Relaxed structures from a DFT study of these cases:
- trimethylaluminium adsorbed on a full inhibitor layer of butanethiol (bound by BuSH → C4H9S* + ½ H2; 6.1 per nm²) on bare W(110)
- the reaction [C4H9S]* + AlMe3 → Me* + [C4H9S]AlMe2 (AlMe3 = trimethylaluminium) at a full inhibitor layer of butanethiol (bound by BuSH → C4H9S* + ½ H2; 6.1 per nm²) on bare W(110)
- the reaction AlMe3 → C3H8Al* + H* (by C-H scission; AlMe3 = trimethylaluminium) at a full inhibitor layer of butanethiol (bound by BuSH → C4H9S* + ½ H2; 6.1 per nm²) on bare W(110)
- the reaction AlMe3 → AlMe2* + Me* (AlMe3 = trimethylaluminium) at a full inhibitor layer of butanethiol (bound by BuSH → C4H9S* + ½ H2; 6.1 per nm²) on bare W(110)
- trimethylaluminium adsorbed on a full inhibitor layer of butanethiol (bound by BuSH → C4H9S* + ½ H2; 6.1 per nm²), less one molecule per cell, on bare W(110)
- the reaction AlMe3 → C3H8Al* + H* (by C-H scission; AlMe3 = trimethylaluminium) at a full inhibitor layer of butanethiol (bound by BuSH → C4H9S* + ½ H2; 6.1 per nm²), less one molecule per cell, on bare W(110)
- the reaction AlMe3 → AlMe2* + Me* (AlMe3 = trimethylaluminium) at a full inhibitor layer of butanethiol (bound by BuSH → C4H9S* + ½ H2; 6.1 per nm²), less one molecule per cell, on bare W(110)
- the reaction [C4H9S]* + AlMe3 → Me* + [C4H9S]AlMe2* (AlMe3 = trimethylaluminium) at a full inhibitor layer of butanethiol (bound by BuSH → C4H9S* + ½ H2; 6.1 per nm²), less one molecule per cell, on bare W(110)

They can include metastable forms and reference structures, such as a clean host or a free molecule. Learned potentials proposed many of the starting structures, and made any amorphous part.

A slab (AlC39H90S9W84), relaxed in r2SCAN+rVV10 with the first 42 atoms held:
223
Lattice="12.9382 0 0 -5.9863 11.47 0 0 0 32.5" pbc="T T F"
W 3.862 0.273 6
W 11.586 0.819 6
W 6.373 1.365 6
W 1.159 1.912 6
W 8.883 2.458 6
W 3.669 3.004 6
W -1.545 3.55 6
W 6.179 4.096 6
W 0.965 4.643 6
W 8.69 5.189 6
W 3.476 5.735 6
W -1.738 6.281 6
W 5.986 6.827 6
W 0.772 7.374 6
W 8.497 7.92 6
W 3.283 8.466 6
W -1.931 9.012 6
W 5.793 9.558 6
W 0.579 10.104 6
W -4.635 10.651 6
W 3.09 11.197 6
W 0 0 8.235
W 7.724 0.546 8.235
W 2.51 1.092 8.235
W 10.235 1.639 8.235
W 5.021 2.185 8.235
W -0.193 2.731 8.235
W 7.531 3.277 8.235
W 2.317 3.823 8.235
W 10.042 4.37 8.235
W 4.828 4.916 8.235
W -0.386 5.462 8.235
W 7.338 6.008 8.235
W 2.124 6.554 8.235
W -3.09 7.101 8.235
W 4.635 7.647 8.235
W -0.579 8.193 8.235
W 7.145 8.739 8.235
W 1.931 9.285 8.235
W -3.283 9.832 8.235
W 4.441 10.378 8.235
W -0.772 10.924 8.235
W 3.841 0.284 10.427
W 6.383 1.354 10.449
W 3.691 2.998 10.432
W 0.569 10.081 10.447
W 11.594 0.817 10.477
W 1.154 1.917 10.495
W 8.884 2.456 10.492
W -1.524 3.562 10.483
W 6.195 4.107 10.499
W 0.974 4.647 10.484
W 8.691 5.187 10.476
W 3.482 5.727 10.492
W -1.743 6.304 10.457
W 5.991 6.839 10.454
W 0.754 7.366 10.486
W 8.474 7.922 10.47
W 3.291 8.453 10.462
W -1.929 9.01 10.463
W 5.791 9.581 10.492
W -4.643 10.655 10.478
W 3.092 11.194 10.458
W 7.698 0.503 12.6
W 2.491 1.106 12.6
W 5.013 2.131 12.649
W 10.03 4.424 12.62
W 4.87 4.92 12.623
W -3.054 7.185 12.608
W 1.944 9.299 12.613
W -3.302 9.844 12.641
W -0.787 10.952 12.589
W 10.176 1.658 12.657
W -0.232 2.717 12.678
W 7.512 3.21 12.742
W 2.369 3.774 12.705
W 2.152 6.572 12.666
W 4.618 7.645 12.685
W 7.141 8.734 12.669
W 4.427 10.334 12.677
W 12.897 0.008 12.816
W -0.402 5.557 12.753
W 7.344 6.022 12.793
W -0.586 8.227 12.784
H 11.046 2.96 13.686
C 8.624 1.601 14.263
S 0.735 4.191 14.385
S 8.459 4.645 14.436
S 0.385 9.97 14.42
S 4.163 3.4 14.493
S -4.139 11.167 14.526
S -1.618 6.803 14.56
H 8.136 0.678 14.67
S 3.438 6.817 14.7
S 6.846 7.486 14.745
H 8.129 2.405 14.841
S 5.37 11.174 14.821
H 3.656 0.907 15.621
Al 10.104 1.45 15.685
H 6.03 4.258 15.67
H -1.912 3.863 15.809
H 9.037 7.366 15.786
C 2.627 0.692 15.916
H 2.069 1.63 15.937
H -4.535 8.983 15.87
H 3.405 8.968 15.872
H 5.639 9.089 15.928
H 6.212 0.257 15.999
H -0.667 2.649 16.047
C 5.002 4.107 15.986
H 1.398 5.802 15.966
C 8.15 7.939 16.041
H 1.888 8.082 16.043
C 0.82 4.887 16.099
H 4.536 5.082 16.132
C 2.975 7.985 16.073
H -1.166 10.647 16.071
C -0.077 10.683 16.119
C -1.229 7.538 16.249
H -1.609 8.558 16.178
C 5.915 10.096 16.233
H 6.998 10.177 16.188
C 11.25 2.921 16.318
C 8.307 4.912 16.279
H -0.22 5.132 16.282
H -0.14 7.561 16.268
H 7.401 5.503 16.351
H 9.168 5.55 16.456
H 2.779 11.066 16.697
C 8.917 0.621 17.033
H 7.937 1.101 17.002
H 9.105 3.062 16.995
H 0.97 3.006 17.137
H 2.453 3.954 17.132
H 5.603 2.4 17.164
H 3.903 2.749 17.232
C 4.882 3.225 17.211
H 7.386 3.21 17.24
C 1.368 4.02 17.209
H -2.858 10.49 17.187
C -3.487 11.389 17.212
C 8.324 3.764 17.258
H 1.552 10.012 17.346
H -4.51 11.022 17.277
H 11.216 3.098 17.399
H -1.613 5.743 17.403
H 3.159 6.299 17.375
H 4.553 7.343 17.382
C 3.456 7.355 17.373
H 6.529 7.766 17.449
C 0.471 10.079 17.391
C -1.8 6.82 17.462
H -2.882 6.938 17.483
C 7.622 7.688 17.457
H 0.105 9.066 17.523
C 5.413 10.371 17.639
H 4.328 10.351 17.664
H 7.822 6.661 17.762
H 11.491 1.048 17.885
H 9.234 0.599 18.077
H 5.723 9.503 18.234
H 0.042 0.236 18.266
H 5.913 4.748 18.327
C 11.895 0.151 18.356
H 6.265 0.496 18.409
H 3.851 1.064 18.42
H 2.214 1.66 18.42
H 7.875 9.614 18.395
C 2.81 0.745 18.455
C 5.076 4.058 18.478
C 0.957 4.617 18.556
H -0.131 4.718 18.561
H 4.199 4.7 18.603
H 9.461 4.959 18.634
H 1.358 5.633 18.633
H 1.84 7.964 18.648
H -3.684 8.568 18.568
C 8.161 8.579 18.569
C 0.068 10.91 18.607
C 8.641 4.238 18.683
C 2.933 7.996 18.652
H 3.197 9.056 18.679
H -1.013 10.833 18.743
H -0.147 7.274 18.767
C -1.238 7.36 18.778
H -1.456 8.431 18.85
H 7.79 4.776 19.111
H 9.98 2.637 19.265
H 8.297 2.308 19.638
H 6.181 2.596 19.635
C 9.051 3.097 19.608
C 5.304 3.239 19.739
C 2.55 0.03 19.775
C 11.51 0.132 19.83
H 0.904 2.82 19.77
H 2.459 3.653 19.803
C 1.378 3.805 19.772
H -2.881 10.561 19.842
H 1.85 10.623 19.807
C 3.46 7.312 19.907
H 4.553 7.296 19.914
C 7.639 8.146 19.933
C 0.769 10.494 19.894
H -4.493 11.262 19.906
H 10.425 0.069 19.953
H 4.452 2.592 19.958
H -1.571 5.583 19.989
H 3.121 6.274 19.968
C -1.788 6.654 20.01
H 6.553 8.26 19.987
H -2.871 6.769 20.08
H 7.862 7.094 20.131
H 0.578 9.445 20.133
H 5.96 10.737 20.337
H 11.849 1.031 20.351
H 2.854 0.654 20.619
H 9.206 3.454 20.628
H 5.465 3.883 20.607
H 1.087 4.311 20.695
H 8.075 8.741 20.739
H 0.425 11.097 20.738
H 3.125 7.825 20.811
H -1.35 7.064 20.922

A slab (C36H81S9W84), relaxed in r2SCAN+rVV10 with the first 42 atoms held:
210
Lattice="12.9382 0 0 -5.9863 11.47 0 0 0 27.5" pbc="T T F"
W 3.862 0.273 6
W 11.586 0.819 6
W 6.373 1.365 6
W 1.159 1.912 6
W 8.883 2.458 6
W 3.669 3.004 6
W -1.545 3.55 6
W 6.179 4.096 6
W 0.965 4.643 6
W 8.69 5.189 6
W 3.476 5.735 6
W -1.738 6.281 6
W 5.986 6.827 6
W 0.772 7.374 6
W 8.497 7.92 6
W 3.283 8.466 6
W -1.931 9.012 6
W 5.793 9.558 6
W 0.579 10.104 6
W -4.635 10.651 6
W 3.09 11.197 6
W 0 0 8.235
W 7.724 0.546 8.235
W 2.51 1.092 8.235
W 10.235 1.639 8.235
W 5.021 2.185 8.235
W -0.193 2.731 8.235
W 7.531 3.277 8.235
W 2.317 3.823 8.235
W 10.042 4.37 8.235
W 4.828 4.916 8.235
W -0.386 5.462 8.235
W 7.338 6.008 8.235
W 2.124 6.554 8.235
W -3.09 7.101 8.235
W 4.635 7.647 8.235
W -0.579 8.193 8.235
W 7.145 8.739 8.235
W 1.931 9.285 8.235
W -3.283 9.832 8.235
W 4.441 10.378 8.235
W -0.772 10.924 8.235
W 3.858 0.269 10.463
W 11.592 0.822 10.465
W 6.378 1.357 10.455
W 1.163 1.91 10.464
W 8.883 2.47 10.452
W 3.68 3.002 10.47
W -1.521 3.559 10.454
W 6.179 4.115 10.505
W 0.978 4.638 10.477
W 8.687 5.193 10.469
W 3.48 5.738 10.491
W -1.747 6.287 10.468
W 5.978 6.833 10.488
W 0.753 7.365 10.467
W 8.482 7.91 10.484
W 3.276 8.45 10.47
W -1.936 9.007 10.457
W 5.792 9.564 10.472
W 0.575 10.096 10.465
W -4.629 10.653 10.462
W 3.094 11.196 10.469
W 7.73 0.573 12.625
W -0.215 2.719 12.608
W 10.042 4.333 12.598
W 2.119 6.583 12.648
W -3.061 7.157 12.647
W -0.573 8.201 12.637
W 7.153 8.755 12.644
W 4.427 10.357 12.598
W -0.775 10.909 12.633
W 12.926 0.003 12.672
W 2.497 1.089 12.655
W 10.222 1.644 12.662
W 4.997 2.172 12.674
W 7.502 3.19 12.659
W 2.302 3.781 12.661
W 4.811 4.889 12.694
W 4.629 7.664 12.724
W 1.917 9.3 12.651
W -3.294 9.84 12.686
W -0.387 5.487 12.768
W 7.341 6.008 12.796
S 8.51 4.54 14.39
S 11.311 0.403 14.494
S 0.581 4.023 14.48
S -1.478 6.898 14.539
S 0.838 10.647 14.48
S 4.31 3.395 14.649
S 3.434 6.548 14.646
S 6.62 7.508 14.651
S -3.843 11.185 14.685
H 3.639 10.429 15.464
H 5.275 9.774 15.633
H 8.225 0.747 15.742
H -1.641 11.341 15.715
H 6.427 3.553 15.802
H 0.268 7.976 15.819
C 4.66 10.665 15.767
C 7.252 0.291 15.94
H 6.491 1.076 15.895
H -0.718 2.569 15.917
H 8.663 7.657 15.944
H 2.563 8.462 15.861
H -1.269 8.867 15.909
H 7.801 9.194 15.926
C 3.348 0.183 16.035
C 5.434 3.935 16.042
H 5.448 5.029 16.007
C -0.807 7.879 15.991
H 3.328 1.274 16.085
C -0.193 3.511 16.095
C 3.277 7.673 16.109
C 7.681 8.118 16.073
C 8.71 4.9 16.183
H 9.501 5.656 16.191
H 4.265 8.113 16.244
H -0.931 4.296 16.285
H 7.775 5.358 16.504
H 9.905 3.157 16.621
H 1.464 2.52 17.027
H 8.23 3.03 17.131
C 9.075 3.722 17.06
C 0.841 3.407 17.196
H 1.518 4.268 17.152
H 2.003 10.206 17.22
C 1.228 10.98 17.236
C 4.734 11.189 17.185
H -0.319 0.736 17.28
H 10.193 0.677 17.261
H -0.663 6.197 17.318
H 1.835 6.562 17.267
C 2.886 6.869 17.337
C -1.132 7.189 17.3
H -2.968 9.934 17.291
H 0.274 10.446 17.309
H 5.05 2.329 17.408
C 4.924 3.416 17.374
H 3.472 5.941 17.357
H 6.705 6.73 17.406
H -2.213 7.024 17.364
C 7.022 7.779 17.399
H 6.742 10.473 17.383
C -3.07 11.025 17.35
H 3.845 3.598 17.456
H 6.099 8.361 17.506
H -4.136 11.221 17.506
C 6.152 11.328 17.723
H 4.183 10.486 17.826
H 8.359 0.934 18.357
H 6.635 1.184 18.446
H 6.717 3.958 18.439
C 9.461 4.252 18.445
H 10.425 4.763 18.363
H -1.222 11.407 18.388
C 3.694 0.092 18.549
C 7.408 0.408 18.452
H 8.876 7.525 18.454
C -0.679 7.984 18.52
H 0.406 8.119 18.485
H -1.111 8.988 18.47
H 3.556 1.177 18.599
H -0.57 2.55 18.576
C 0.187 3.34 18.573
C 5.634 4.055 18.565
H 5.425 5.132 18.565
C 3.124 7.633 18.636
C 7.92 8.04 18.604
H 2.539 8.557 18.628
H 8.741 5.023 18.747
H 4.175 7.941 18.678
H 8.156 9.106 18.662
H -0.354 4.275 18.753
H 10.151 2.344 19.21
C 6.181 11.394 19.243
H 1.729 2.166 19.542
C 9.527 3.183 19.525
H 0.235 0.105 19.625
H 11.523 0.719 19.625
H 8.533 2.788 19.749
C 1.188 3.104 19.692
H 1.925 3.91 19.725
H 5.822 10.454 19.672
H 1.743 6.473 19.842
C -1.084 7.318 19.829
H 2.218 10.416 19.843
C 1.388 11.124 19.775
C 5.224 3.45 19.902
H 3.418 5.925 19.935
H -0.656 6.315 19.91
H 7.104 6.499 19.897
C 2.782 6.812 19.871
H -2.17 7.216 19.898
C 7.29 7.576 19.911
H -2.583 9.852 19.864
H 0.46 10.557 19.887
C -2.704 10.938 19.876
H 5.488 2.39 19.952
H 4.145 3.523 20.054
H 6.33 8.07 20.083
H -3.753 11.143 20.101
H 9.947 3.581 20.452
H 7.454 0.337 20.624
H 0.7 3.056 20.668
H 5.714 3.955 20.738
H -0.746 7.894 20.694
H -2.107 11.332 20.702
H 2.918 7.387 20.79
H 7.933 7.795 20.767

A slab (C36H81S9W84), relaxed in r2SCAN+rVV10 with the first 42 atoms held:
210
Lattice="12.9382 0 0 -5.9863 11.47 0 0 0 27.5" pbc="T T F"
W 3.862 0.273 6
W 11.586 0.819 6
W 6.373 1.365 6
W 1.159 1.912 6
W 8.883 2.458 6
W 3.669 3.004 6
W -1.545 3.55 6
W 6.179 4.096 6
W 0.965 4.643 6
W 8.69 5.189 6
W 3.476 5.735 6
W -1.738 6.281 6
W 5.986 6.827 6
W 0.772 7.374 6
W 8.497 7.92 6
W 3.283 8.466 6
W -1.931 9.012 6
W 5.793 9.558 6
W 0.579 10.104 6
W -4.635 10.651 6
W 3.09 11.197 6
W 0 0 8.235
W 7.724 0.546 8.235
W 2.51 1.092 8.235
W 10.235 1.639 8.235
W 5.021 2.185 8.235
W -0.193 2.731 8.235
W 7.531 3.277 8.235
W 2.317 3.823 8.235
W 10.042 4.37 8.235
W 4.828 4.916 8.235
W -0.386 5.462 8.235
W 7.338 6.008 8.235
W 2.124 6.554 8.235
W -3.09 7.101 8.235
W 4.635 7.647 8.235
W -0.579 8.193 8.235
W 7.145 8.739 8.235
W 1.931 9.285 8.235
W -3.283 9.832 8.235
W 4.441 10.378 8.235
W -0.772 10.924 8.235
W 3.691 2.99 10.439
W -4.615 10.644 10.449
W 3.861 0.266 10.46
W 11.592 0.821 10.474
W 6.38 1.352 10.456
W 1.155 1.919 10.466
W 8.873 2.469 10.454
W -1.557 3.544 10.486
W 6.173 4.096 10.468
W 0.966 4.644 10.475
W 8.699 5.213 10.483
W 3.477 5.735 10.481
W -1.738 6.298 10.459
W 5.988 6.829 10.469
W 0.773 7.37 10.47
W 8.494 7.926 10.475
W 3.281 8.447 10.474
W -1.934 8.994 10.495
W 5.776 9.571 10.453
W 0.577 10.089 10.475
W 3.098 11.207 10.486
W 7.722 0.541 12.621
W 7.537 3.253 12.637
W 2.314 3.796 12.605
W 10.058 4.395 12.624
W -0.4 5.449 12.616
W 7.283 5.955 12.638
W 7.119 8.745 12.598
W 4.402 10.322 12.65
W -5.97 11.468 12.625
W 2.508 1.107 12.668
W 5.02 2.185 12.656
W -0.184 2.718 12.672
W 4.845 4.907 12.679
W 2.144 6.571 12.715
W 4.619 7.643 12.702
W -0.572 8.198 12.692
W 1.905 9.287 12.666
W -3.273 9.904 12.692
W -0.775 10.93 12.658
W 10.206 1.652 12.762
W -3.061 7.118 12.819
S 11.381 0.28 14.397
S 0.773 4.162 14.423
S 7.974 7.439 14.402
S 9.128 3.071 14.51
S 0.855 10.577 14.497
S 4.5 3.438 14.664
S -1.454 7.142 14.709
S -3.851 11.228 14.708
S 3.451 6.845 14.758
H 7.535 1.2 15.577
H 6.511 4.357 15.704
H -2.069 4.104 15.848
H 9.422 5.118 15.77
H 3.412 9.048 15.794
C 7.615 0.152 15.872
H 3.668 1.246 15.86
C 9.781 4.102 15.946
H 1.838 8.233 15.892
H -1.047 9.211 15.894
H 2.684 11.336 15.864
C 5.735 3.666 16.045
H 6.357 8.021 15.992
C 2.915 8.101 16.023
C 3.302 0.241 16.085
C 11.736 0.859 16.124
H -0.166 1.202 16.062
H 1.877 2.902 16.097
C 1.427 3.898 16.143
C 7.447 8.004 16.086
C -1.676 8.349 16.117
H -2.721 8.671 16.132
H 7.811 9.036 16.128
H -1.842 11.022 16.062
H 6.181 2.681 16.209
H 2.239 4.629 16.197
H 11.078 1.716 16.262
H 4.683 5.189 17.124
H 6.256 10.461 17.062
H 4.549 10.868 17.147
H 5.918 0.254 17.177
H -0.311 3.273 17.248
H -0.052 5.014 17.232
H 7.53 6.164 17.193
C 0.958 11.343 17.202
C 5.558 11.292 17.207
H 1.672 0.848 17.343
H 9.568 2.462 17.318
H 8.197 3.538 17.264
C 9.29 3.52 17.257
C 0.46 4.049 17.293
C 4.991 4.15 17.277
H 9.001 7.127 17.281
C 7.909 7.189 17.272
H -0.188 7.395 17.326
H 0.886 10.26 17.35
C 2.547 0.188 17.401
H 4.063 3.573 17.38
C 3.25 7.585 17.412
C -1.25 7.662 17.402
H 2.849 6.571 17.527
H -1.787 6.711 17.508
H 4.339 7.493 17.517
H -3.839 10.646 17.554
H 8.744 0.196 18.336
H 7.695 1.586 18.258
C 7.692 0.501 18.375
H -2.017 4.279 18.432
H 1.609 8.511 18.436
H 3.057 9.491 18.386
H 3.772 1.599 18.475
C 9.83 4.252 18.482
H 6.719 4.584 18.488
H 9.5 5.294 18.454
H 6.322 7.883 18.546
C 2.7 8.466 18.527
H -0.909 9.447 18.547
C 11.759 0.463 18.579
C 3.395 0.577 18.607
H -0.151 0.835 18.637
H 1.812 3.012 18.603
C 1.225 3.938 18.614
C 5.784 4.02 18.571
C 7.418 7.843 18.564
C -1.473 8.514 18.645
H 7.757 8.886 18.573
H -1.711 11.403 18.642
H 11.115 1.347 18.657
H 6.073 2.971 18.711
H 1.957 4.752 18.667
H -2.53 8.804 18.702
C 7.104 0.139 19.733
H 4.726 5.554 19.675
H 6.117 10.102 19.692
C 5.497 10.999 19.748
H 6.086 0.521 19.836
H -0.373 3.134 19.846
C 9.394 3.616 19.797
C 5.004 4.503 19.786
C 7.886 7.15 19.836
H 4.452 10.678 19.759
C 2.637 0.463 19.924
H 1.773 1.132 19.949
H 9.74 2.581 19.87
H 8.306 3.601 19.891
H 4.081 3.93 19.91
C 0.338 3.963 19.851
H -0.235 4.891 19.907
H 7.55 6.112 19.873
H 8.976 7.149 19.905
H -0.001 7.532 19.901
C -1.062 7.799 19.925
C 3.076 7.973 19.917
H 1.079 10.525 19.871
H 4.162 7.953 20.046
H -1.628 6.872 20.054
H 2.705 6.959 20.087
H -3.719 10.914 20.071
H 7.699 0.559 20.547
H 11.689 0.019 20.702
H 9.797 4.162 20.653
H 5.584 4.406 20.706
H 7.497 7.656 20.723
H 2.662 8.616 20.697
H 3.273 0.713 20.776
H 0.934 3.886 20.764
H -1.229 8.42 20.808

A slab (AlC39H90S9W84), relaxed in r2SCAN+rVV10 with the first 42 atoms held:
223
Lattice="12.9382 0 0 -5.9863 11.47 0 0 0 32.5" pbc="T T F"
W 3.862 0.273 6
W 11.586 0.819 6
W 6.373 1.365 6
W 1.159 1.912 6
W 8.883 2.458 6
W 3.669 3.004 6
W -1.545 3.55 6
W 6.179 4.096 6
W 0.965 4.643 6
W 8.69 5.189 6
W 3.476 5.735 6
W -1.738 6.281 6
W 5.986 6.827 6
W 0.772 7.374 6
W 8.497 7.92 6
W 3.283 8.466 6
W -1.931 9.012 6
W 5.793 9.558 6
W 0.579 10.104 6
W -4.635 10.651 6
W 3.09 11.197 6
W 0 0 8.235
W 7.724 0.546 8.235
W 2.51 1.092 8.235
W 10.235 1.639 8.235
W 5.021 2.185 8.235
W -0.193 2.731 8.235
W 7.531 3.277 8.235
W 2.317 3.823 8.235
W 10.042 4.37 8.235
W 4.828 4.916 8.235
W -0.386 5.462 8.235
W 7.338 6.008 8.235
W 2.124 6.554 8.235
W -3.09 7.101 8.235
W 4.635 7.647 8.235
W -0.579 8.193 8.235
W 7.145 8.739 8.235
W 1.931 9.285 8.235
W -3.283 9.832 8.235
W 4.441 10.378 8.235
W -0.772 10.924 8.235
W 11.591 0.826 10.446
W 6.379 1.352 10.442
W 8.873 2.468 10.45
W 3.694 2.998 10.432
W 5.777 9.542 10.441
W 3.081 11.215 10.444
W 3.865 0.261 10.463
W 1.154 1.923 10.458
W -1.542 3.551 10.519
W 6.178 4.111 10.479
W 0.97 4.633 10.483
W 8.697 5.215 10.494
W 3.484 5.747 10.485
W -1.745 6.28 10.464
W 5.977 6.831 10.495
W 0.749 7.359 10.471
W 8.485 7.926 10.514
W 3.271 8.453 10.466
W -1.948 8.994 10.51
W 0.559 10.087 10.472
W -4.607 10.64 10.451
W 6.959 11.439 12.538
W 7.716 0.541 12.607
W 2.544 1.131 12.619
W 5.025 2.181 12.649
W 7.542 3.217 12.601
W 2.335 3.795 12.599
W 10.042 4.381 12.643
W 1.86 9.27 12.614
W 4.414 10.379 12.559
W 10.197 1.61 12.737
W -0.198 2.682 12.746
W 4.866 4.919 12.67
W 7.312 5.954 12.724
W 2.169 6.591 12.694
W -0.586 8.168 12.656
W 7.142 8.731 12.654
W -0.777 10.917 12.665
W -0.375 5.448 12.767
W -3.094 7.076 12.776
W 4.573 7.743 12.825
W -3.275 9.917 12.81
S 11.91 1.035 14.375
S 0.852 4.092 14.444
S 9.148 2.934 14.52
S -4.251 8.47 14.491
H 4.209 10.472 14.503
S 0.903 10.607 14.477
S -1.399 6.794 14.613
C 4.668 9.42 14.563
S 4.504 3.414 14.651
H 7.83 4.824 14.699
S 2.305 0.115 14.772
S 3.28 6.583 14.834
Al 5.955 7.003 14.9
H 5.643 9.598 15.011
C 7.467 5.717 15.206
H 4.002 9.031 15.318
H 8.328 6.241 15.601
H 4.543 0.399 15.684
H 7.36 1.199 15.669
H -1.828 3.764 15.708
H 9.821 4.961 15.75
H -0.058 8.597 15.676
H 8.69 0.045 15.791
H 6.66 3.451 15.836
C 7.607 0.158 15.878
C 10.042 3.906 15.89
H 1.371 7.373 15.907
H -1.777 8.745 15.946
C 3.543 0.651 16.048
H 3.445 1.738 16.026
H 6.895 5.314 16.046
C -0.946 8.047 15.98
H 2.553 8.637 16.02
C 5.635 3.228 16.122
C 12.127 1.133 16.198
C 1.148 4.517 16.248
H 2.202 4.798 16.209
C 2.406 7.564 16.163
H 0.274 1.165 16.295
C -4.186 8.972 16.313
H 5.584 2.167 16.37
H 0.534 5.404 16.374
H -3.294 9.579 16.367
H -5.031 9.657 16.388
H 11.703 2.089 16.482
C 5.739 7.731 16.747
H 5.942 10.523 16.736
H 4.972 5.099 16.946
H 4.766 8.177 16.917
H 6.448 8.535 16.917
H 4.47 11.447 16.934
C 11.545 0.024 17.047
H 1.462 2.603 17.191
H 8.459 3.409 17.23
C 9.553 3.393 17.229
H 7.997 7.15 17.217
C 1.104 11.164 17.223
C 5.11 4.064 17.272
C -0.791 7.362 17.328
H 1.292 10.093 17.328
H 0.017 11.291 17.267
H 9.832 2.34 17.354
H -0.161 3.246 17.381
C 0.891 3.522 17.356
H -1.492 6.522 17.406
H 0.202 6.92 17.405
H -3.235 7.405 17.431
C 8.742 7.918 17.4
C 3.256 0.132 17.451
H 4.106 3.708 17.526
H 5.912 6.991 17.536
H 3.718 6.627 17.606
C 2.745 7.118 17.584
H -2.262 10.625 17.6
H -3.81 11.447 17.575
H 2.036 6.358 17.911
H 7.578 1.524 18.225
H 3.307 9.103 18.21
H 8.838 0.326 18.292
H 6.918 4.588 18.314
H 9.683 5.234 18.321
C 7.753 0.454 18.367
H 4.798 1.274 18.447
C 10.058 4.209 18.415
H -1.787 4.281 18.381
H -0.31 9.148 18.442
C 11.92 0.269 18.51
H 3.217 2.013 18.499
C 5.993 4.033 18.516
C -0.972 8.283 18.532
H -1.985 8.684 18.537
H 0.076 0.25 18.591
C 3.734 1.051 18.572
C 2.73 8.256 18.599
H 6.298 3.002 18.722
C 1.242 4.105 18.728
H 1.705 8.617 18.709
H 7.468 9.072 18.68
H 11.62 1.284 18.797
H 2.313 4.326 18.777
C 8.423 8.546 18.76
H 0.725 5.062 18.852
H -3.777 9.31 19.02
H 5.511 9.707 19.146
C 5.329 10.732 19.478
H 4.964 5.628 19.557
H 7.579 6.749 19.626
H 4.248 10.856 19.561
C 5.303 4.608 19.743
C 7.285 0.034 19.753
H 1.284 2.192 19.761
H 8.532 3.581 19.824
C 9.622 3.623 19.753
C -0.704 7.557 19.845
H 6.21 0.186 19.87
C 3.489 0.435 19.943
H 9.996 2.602 19.876
H -0.241 3.06 19.916
C 0.843 3.184 19.874
H -1.328 6.662 19.93
H 0.338 7.236 19.914
C 8.334 7.504 19.866
H 4.346 7.647 19.903
H 1.504 10.448 19.941
H 4.425 4.013 20.008
H 9.287 6.986 20
C 3.274 7.851 19.96
H -1.959 10.96 20.05
H 2.426 0.218 20.09
H 2.784 6.946 20.331
H 7.788 0.613 20.531
H 5.752 10.843 20.479
H 9.989 4.217 20.592
H 5.967 4.629 20.611
H -0.913 8.194 20.707
H 3.128 8.639 20.703
H 3.809 1.097 20.751
H 1.169 3.588 20.835
H 8.063 7.956 20.822
